Simulation summary

Q: What does rev-vdW-DF2 give for acac loss from adsorbed Ru(acac)2(CO)$_2$, giving Ru(acac)(CO)$_2$* and acac*, over Ru(0001) at a precoverage of 3.8 NH per nm² (1.59 nm² cell, acac: acetylacetonate) (remark: this method missed its lab check on clean surfaces' barriers; DFT didn't follow the whole path)?
A: The activation barrier from the adsorbed reactant is 0.69 eV.

Q: What does BEEF-vdW on rev-vdW-DF2 geometries give for an ordered monolayer of the carboxylic acid C12H22O2 (R-COOH → RCOO* + H*, R = undec-10-enyl, H* on a surface anion) on uncoated rutile-phase TiO$_2$(110) (5.23 molecules per nm², 2 per cell) (remark: this kind of calculation missed its lab check; sensitive to the slab's thickness; such changes were mostly too negative; not every molecule is bonded to the surface; protons moved, so the layer isn't quite the equation's product)?
A: The change in work function on coating (the step in the vacuum level, with no band bending) is -1.48 eV.